Computed values

compound & space group & case & functional & calculated occupied-unoccupied gap [eV] \\
\hline
Ga$_4$CdSb$_4$Se & Cm & S on the Sb site (SSb) (site 2 of 4), 1 in every 12 substituted & PBEsol & 0.000 \\